First-principles data

Crystal & Space group & Method & Formation energy [eV per atom] \\
\hline
LiSrBO3 & P21/c & HSE06+D3 & -2.83 \\